Computed values

CoPtCu3Al3 (No. 99) by MACE-MPA-0 (machine-learned potential) -> atomic volume 13 Å³ per atom